Al on Si's site next to N on O's site in alpha-quartz SiO2 [P3221] (charge +1, spin 1/2, about C1 symmetry, nucleus: O with 2 Si at 1.59 to 1.63 Å, 2.73 Å from the atom with the most spin) was studied in PBEsol on HSE06 geometries, where its ¹⁷O isotropic hyperfine coupling constant equals -4.60 MHz, its ¹⁷O anisotropic HFCC A$_{aniso}$ (A∥ = A$_{iso}$ + 2A_aniso) equals -4.92 MHz, its C$_{Q}$(¹⁷O) equals -5.02 MHz and its net spin within the atom's Voronoi cell equals 0.028 electrons.
The point defect $\mathrm{As_{O}}$ in corundum (Al$_{2}$O$_{3}$) (charge 0, spin 1/2, about C2 symmetry, nucleus: O with 4 Al at 1.85 to 1.95 Å, 2.96 Å from the atom with the most spin, mean of 2 alike) was studied in HSE, where its ¹⁷O isotropic hyperfine coupling constant equals -8.68 MHz, its ¹⁷O anisotropic HFCC A$_{aniso}$ (A∥ = A$_{iso}$ + 2A_aniso) equals -2.33 MHz, its C$_{Q}$(¹⁷O) equals -2.60 MHz, its EFG asymmetry parameter η equals 0.76, its net spin within the atom's Voronoi cell equals 0.016 electrons and its l = 0 projected spin population in the atom's PAW sphere equals 0.001 electrons.
Within HSE, S on O's site in monoclinic HfO2 [P21/c] (charge +3, spin 1/2, on the O site with 3 Hf at a mean 2.08 Å, about C1 symmetry, nucleus: O with 1 S at 1.70 Å and 3 Hf at 2.21 to 2.33 Å, 1.7 Å from the atom with the most spin) (remark: this charge is never the stable one) is found to have a ¹⁷O isotropic hyperfine coupling constant of -22.2 MHz, a ¹⁷O anisotropic HFCC A$_{aniso}$ (A∥ = A$_{iso}$ + 2A_aniso) of -25.2 MHz, a C$_{Q}$(¹⁷O) of -7.44 MHz, an EFG asymmetry parameter η of 0.14, a net spin within the atom's Voronoi cell of 0.138 electrons and a l = 0 projected spin population in the atom's PAW sphere of 0.003 electrons.